TaNbB4 (space group Cmmm) was studied in HSE (remark: doubtful: it includes the strain energy of another functional's geometry), where its heat of formation equals -0.8 eV atom⁻¹.